Within r2SCAN with semicore states, a Ga atom (bonded to 4 O at 1.81 to 1.86 Å) in amorphous InGaZnO4 quenched at 270 K/ps (no defects, quench #3) (remark: such values missed their lab check; a learned potential made the glass) is found to have a quadrupole coupling C_Q of ⁷¹Ga of -9.5 MHz.